First-principles data

Calculations on the recoil ejection of SiF from the surface of (100) face of silicon, 2×1 reconstructed and covered with one chlorine per dimer atom, after 6.8 chlorine atoms per square nanometer are swapped for fluorine (recoil: 8.553 eV to whole SiF, direction: outward normal, Si-Si bonds to surface: 3, depth of group's Si below highest atom: 1.51 Å, cell: 1.18 nm², temperature: 0 K, one trajectory) with r2SCAN molecular dynamics yield a m(SiF) within the atomic spheres at t = 101.88 fs of 0.16 μ_B and a m(SiF) within the atomic spheres at t = 124.66 fs of 0.20 μ_B.